When Pb12O17 (space group P2/m) is calculated with r2SCAN, the elongation of the Wulff shape is 1.67, the flatness of the minimum-surface-energy crystal shape is 1.22, the dominant facet family's share of the equilibrium crystal shape (ECS) area is 30 %, the Wulff-shape surface energy Σγ_hkl A<sub>hkl</sub>/ΣA_hkl is 0.42 J m-2, the energy of formation for a particle 5 nanometres in size is -1.058 eV/atom and the sphericity Ψ of the equilibrium particle shape is 0.86.
We ran r2SCAN on Nb3Rh8Pd5 (space group C2/m) and found that its total magnetic moment per atom is 0.00 μB per atom.
We ran HSE06 on Ti<sub>16</sub>Ge<sub>8</sub>O<sub>47</sub>Te (space group P1) and found that its theoretical minimum direct energy gap is 3.76 eV, its theoretical band gap with SOC is 3.74 eV, its crystallographic density D<sub>x</sub> is 2.58 g/cm^3 and its energy relative to the most stable decomposition products is 60 meV per atom.
When BaSr<sub>2</sub>Cu<sub>2</sub>Sc<sub>2</sub>O<sub>5</sub>Se<sub>2</sub> (space group I4/mmm) is calculated with r2SCAN, the V/N is 16.3 A^3/atom.
We ran r2SCAN on a (2 1 0) slab of BiGa<sub>2</sub>S<sub>4</sub> (space group P4/nnc) and found that its surface energy γ is 0.33 J m-2.
We ran r²SCAN+rVV10 on Cu<sub>2</sub>GaBTe<sub>4</sub> (space group I-4) and found that its shear modulus μ is 35 GPa and its Young's modulus is 89 GPa.
We ran r2SCAN on Li<sub>2</sub>GaAlGe<sub>2</sub> (space group P-4m2) and found that its ΔH<sub>f</sub> is -0.34 eV/atom.
We ran r2SCAN on NbSbO5 (space group Cc) and found that its crystallographic density D<sub>x</sub> is 5.93 g/cm^3, its energy relative to the most stable decomposition products is 8 meV per atom and its cohesive energy per atom is 5.48 eV/atom.
We ran r²SCAN+rVV10 on K<sub>6</sub>H<sub>4</sub>O (space group R-3c) and found that its total magnetic moment per atom is 0.00 μB per atom.
We ran HSE06 on ZnBeS2 (space group I-42d) and found that its theoretical minimum direct energy gap is 4.12 eV.
When a (10-10) slab of platinum monogermanide (PtGe) (space group P6<sub>3</sub>/mmc) (slab: large) is calculated with r2SCAN, the E<sub>ads</sub>(H) from r2SCAN is -0.18 eV, the r²SCAN adsorption energy of CO is -0.47 eV and the difference in adsorption energy (H minus CO) at the r2SCAN level is 0.29 eV.
When Mg2CdF6 (space group Pbcn) (ion: Mn2+) is calculated with r²SCAN+U, scaled to measurement, the E<sub>em</sub>(Mn²⁺) from r²SCAN+U is 2.18 eV.